clean Ir(111) surface, Si atom (bonded to H and 3 Cl, and to Ir of the surface) of intact adsorbed SiHCl3, at a coverage of 0.98/nm² | r²SCAN ΔSCF on r²SCAN+rVV10 geometries (remark: its lab check passed, but had no case like this; partly dissociated, with a bond stretched by over 18%; at best metastable, as a reacted form is lower) | Si 2p3/2 XPS peak position on a Fermi-referenced binding-energy scale calibrated with one measured line: 100.93 eV
pristine (1̄11) facet of m-HfO₂, Si atom (bonded to N and 3 C) of intact adsorbed SiMe3(NMe2), at a coverage of 0.76/nm² | PBEsol ΔSCF on r²SCAN+rVV10 geometries (remark: its lab check passed, but had no case like this) | Si 2p3/2 BE (vs. E_vac of the adsorbate-free surface, one-point calibration to experiment): 106.20 eV
pristine p(2×2)-reconstructed Si(100) with buckled dimers, surface Si atom (bonded to 3 Si, and to Cl of the adsorbate; 0.3 Å below the adsorbate-free surface's top heavy atom) beside reacted SiCl4 (split into Cl3Si (on Si) and Cl (on Si)), at a coverage of 0.85/nm² | HSE06 ΔSCF on r²SCAN+rVV10 geometries (remark: its lab check passed, but had no case like this; other products may be lower) | Si 2p3/2 BE (vs. E_vac of the adsorbate-free surface, one-point calibration to experiment): 105.17 eV | XPS chemical shift of Si 2p3/2 from the substrate component: 0.88 eV
zinc-blende ZnS(110), with one H2S for each top Zn, a third of them split into SH and H, Si atom (in C3H9Si; bonded to 3 C, and to S of the surface) of the adsorbed product of the step S-H* + SiMe3(NMe2) → S-SiMe3* + HNMe2, at a coverage of 0.82/nm² | PBEsol ΔSCF on r²SCAN+rVV10 geometries (remark: its lab check passed, but had no case like this; the surface is metastable, as it has a lower form; the product may have lower forms) | Si 2p3/2 BE (vs. E_vac of the adsorbate-free surface, one-point calibration to experiment): 105.82 eV